{"formula": "rhombohedral ZnFe3", "sg": "R-3m, rhombohedral", "xc": "optPBE-vdW", "volume [Å³/atom]": 11.5}
{"formula": "orthorhombic VGaPb4O8", "sg": "Cmmm, orthorhombic", "case": "at 2 GPa", "xc": "DFT (PBEsol)", "hole mass (harmonic mean over directions) [m_e]": 0.407}
{"formula": "rhombohedral CdH12TeO9", "sg": "R3, rhombohedral", "xc": "DFT (PBEsol)", "volume [Å³/atom]": 9.1}
{"formula": "PdSiS", "sg": "Pca21", "xc": "M06-HF", "computed band gap [eV]": 5.04}